1. K2PtCl6-type K2RuBr6, Cl_Br, 1 in 24: DFT-r2SCAN lattice constant a 10.34 Å, avg. dopant–NN distance 2.333 Å, atomic volume change ΔΩ/Ω0 0.263 %
2. ordered HfSe1.2Te0.8 (Cm): r²SCAN+D3(BJ) lattice constant a 14.70 Å, cell length b 3.838 Å, c-axis length 14.88 Å, mass per unit volume 7.426 g/cc, average nearest-neighbor distance 2.715 Å, lattice angle β of the conventional cell 90.07 deg
3. Ta2Si (I4/mcm), Be substituting for Si, 25% Be: DFT-r2SCAN lattice constant a 6.144 Å, c-axis length 4.987 Å, average nearest-neighbor distance at the 10-coordinate dopant site 2.557 Å, atomic volume change ΔΩ/Ω0 -2.014 %
4. MgHg3Se2Te2 (Pmm2), Al substituting for Hg (next to 2 Se and 2 Te), 1 in 12: DFT-r2SCAN lattice constant a 4.481 Å, cell length b 4.533 Å, c-axis length 12.46 Å, average nearest-neighbor distance at the 4-coordinate dopant site 2.551 Å, atomic volume change ΔΩ/Ω0 -0.375 %
5. AlBN2 (P3m1), Si_B, 1 in 9: DFT-r2SCAN lattice constant a 2.878 Å, c-axis length 4.685 Å, avg. dopant–NN distance 1.760 Å, atomic volume change ΔΩ/Ω0 2.288 %
6. Mn3Co (P6_3/mmc): DFT-r2SCAN lattice constant a 4.919 Å, c-axis length 3.905 Å, mass per unit volume 9.080 g/cc, average nearest-neighbor distance 2.402 Å, shortest nearest-neighbor distance 2.390 Å
7. Sc2Pd8Te (P4/mmm): DFT-r2SCAN lattice constant a 4.031 Å, c-axis length 11.32 Å
8. BaLaZn2Si2 (P-3m1), Rb_Ba, 11.1% Rb: DFT-r2SCAN lattice constant a 4.270 Å, c-axis length 9.374 Å, average nearest-neighbor distance at the 12-coordinate dopant site 3.603 Å, atomic volume change ΔΩ/Ω0 0.246 %